r2SCAN ΔSCF on r2SCAN+rVV10 geometries run on bare cubic TaN(100), distorted, surface Ta atom (bonded to 5 N, and to As of the adsorbate; 0.6 Å below the adsorbate-free surface's top heavy atom; one of 2 alike) beside reacted AsH3 (split into AsH2 (on Ta) and H (on Ta)), coverage 0.65 per nm² (remark: its lab check passed, but had no case like this; the thin slab distorts; the surface is metastable, as it has a lower form; the slab is probably too thin, so it may be 0.4 eV off; other products may be lower) finished: ΔBE(Ta 4f7/2) vs. the substrate peak = -0.30 eV, ΔBE_initial(Ta 4f7/2) vs. substrate peak = -0.40 eV, final-state term of ΔEB(Ta 4f7/2) relative to the substrate peak = 0.10 eV